DFT results

crystal	space group	case	method	remark	result
4H-Ag (11$\bar{2}$0)	P6$_3$/mmc, No. 194	film thickness 4.3 Å	SCAN+rVV10	doubtful	average DOS within approximately ±0.2 eV of the Fermi level 0.452 states/eV per atom
Co$_5$Ga$_4$Mg (110)	P4/mmm, No. 123	film thickness 8.1 Å	DFT (r2SCAN)	doubtful	average DOS within approximately ±0.2 eV of the Fermi level 0.516 states/eV per atom; spin polarisation of the electronic states near the Fermi level -12.10 %; largest atomic spin magnetic moment 1.682 μB
PtRhTiZn (100)	I$\bar{4}$m2, No. 119	film thickness 4.0 Å	DFT (r2SCAN)	-	average DOS within approximately ±0.2 eV of the Fermi level 0.640 states/eV per atom
CrNb$_3$ (110)	Fm$\bar{3}$m, No. 225	film thickness 9.0 Å	DFT-PBEsol	-	average DOS within approximately ±0.2 eV of the Fermi level 1.125 states/eV per atom
SrCo2Sb2	I4/mmm	-	hybrid DFT (HSE06)	-	average DOS within approximately ±0.2 eV of the Fermi level 0.336 states/eV per atom; spin polarisation of the electronic states near the Fermi level -34.45 %; largest atomic spin magnetic moment 1.792 μB
MoNiRu$_2$ (100)	Imm2, No. 44	film thickness 8.1 Å	HISS+SOC	-	average DOS within approximately ±0.2 eV of the Fermi level 0.651 states/eV per atom
Ba$_2$Ca$_3$Sr$_2$	P$\bar{1}$, No. 2	-	DFT-PBEsol	-	average DOS within approximately ±0.2 eV of the Fermi level 1.224 states/eV per atom; Voigt–Reuss–Hill shear modulus 6.74 GPa; VRH Young's modulus 17.23 GPa; VRH Poisson's ratio 0.278; polycrystalline P-wave velocity 2.786 km s⁻¹; v$_t$ (polycrystal) 1.545 km s⁻¹
PtSeTe	P$\bar{3}$m1, No. 164	nanosheet, 2-layer stack	rev-vdW-DF2	-	average DOS within approximately ±0.2 eV of the Fermi level 0.340 states/eV per atom
GeNb$_3$Si$_2$Ti$_3$	-	(10$\bar{1}$0) slab, roughly 12 angstroms thick, using the ordered phase's crystallographic axes	DFT-PBEsol	-	average DOS within approximately ±0.2 eV of the Fermi level 0.869 states/eV per atom
TiRh5Ga4	P4/mmm	(110) surface, 4.2 Å film	DFT-PBEsol	-	average DOS within approximately ±0.2 eV of the Fermi level 0.661 states/eV per atom
NbW4Mo	Cmm2	(010) surface, 13.4 Å film	DFT-PBEsol	-	average DOS within approximately ±0.2 eV of the Fermi level 0.627 states/eV per atom
Mo$_2$V$_5$	-	(100) slab, slab thickness ca. 9 Å, Miller indices {332} referred to the underlying cubic lattice	DFT-PBEsol	-	average DOS within approximately ±0.2 eV of the Fermi level 1.069 states/eV per atom
Ru$_6$Si$_5$Ti (010)	Cmmm, No. 65	film thickness 12.4 Å	hybrid DFT (HSE06)	doubtful	average DOS within approximately ±0.2 eV of the Fermi level 0.221 states/eV per atom
Al$_2$NiTa (110)	P4/mmm, No. 123	film thickness 8.0 Å	vdW-DF-C09	-	average DOS within approximately ±0.2 eV of the Fermi level 0.500 states/eV per atom
BiCoCuIn (110)	Pmc2$_1$, No. 26	film thickness 9.7 Å	BEEF-vdW	doubtful	average DOS within approximately ±0.2 eV of the Fermi level 0.761 states/eV per atom
Fe$_4$Ni$_5$Pd	Pmmm, No. 47	-	HSE03	-	average DOS within approximately ±0.2 eV of the Fermi level 0.364 states/eV per atom; spin polarisation of the electronic states near the Fermi level -42.52 %; largest atomic spin magnetic moment 3.348 μB